Calculations on Na<sub>12</sub>Au<sub>2</sub>CuAgO<sub>8</sub> (Amm2) with WC (remark: doubtful: it includes the strain energy of another functional's geometry) yield an energy relative to the composition-weighted average of Na<sub>6</sub>AuCuO<sub>4</sub> and Na<sub>6</sub>AuAgO<sub>4</sub> in their Cmmm forms of 1.100 meV atom⁻¹.